vacant O site near the interface of (001)-oriented monoclinic HfO₂ on amorphous SiO₂, 2.2 Å into the amorphous SiO2 from interface 1, total charge 0, reaction: Si-Si + H2O → Si-OH + H-Si by HSE06 hybrid DFT (remark: one path at one site in one model; an end point may not be fully relaxed; not checked against measurements) -> reaction energy, ΔE -0.95 eV
wurtzite aluminum nitride, Ge_N center, charge 0, spin 1/2, about C1 symmetry, nucleus: Ge with 4 Al at 2.24 to 2.28 Å, part of the defect and with the most spin by r2SCAN on HSE06 geometries -> ⁷³Ge NQCC (eQV_zz/h) -133 MHz, integrated spin magnetization in the atom's Voronoi volume 0.449 electrons
gaseous TaCl3(OEt)⁻, singlet, anion of: trichloro(ethoxo)tantalum by ωB97M-V//ωB97X-D3(BJ) (remark: spin-contaminated) -> S–T gap E_triplet − E_singlet (without ZPVE) 0.23 eV
clean (001)-oriented Si₀.₅Ge₀.₅ surface with a 2×1 surface unit cell, reaction SiH4(g) → SiH3* + H* (dissociative adsorption) at the two atoms of one dimer (bare Si and bare Si), surface supercell of 2.46 nm² by transition-state theory on HSE06-D3(BJ)//r2SCAN+rVV10 (remark: r2SCAN+rVV10 missed its lab check on barriers; one random arrangement of the alloy) -> log₁₀ of the first-order rate constant for reaction from the adsorbed state, in s⁻¹, at 800 °C 10.2, log₁₀ of the first-order rate constant for reaction from the adsorbed state, in s⁻¹, at 1000 °C 10.5